Calculated properties

Cu6CdO8 (Fm-3m) was studied in r²SCAN, where its energy of formation equals -0.75 eV/atom.
Sr5Mn2N6 (C2/c) was studied in r²SCAN, where its energy of formation equals -0.85 eV/atom.
Cu4TiS4 (I-42m) was studied in r²SCAN, where its energy of formation equals -0.73 eV/atom.
Within r²SCAN, Sc6Se5 (C2/m) is found to have an energy of formation of -1.61 eV/atom.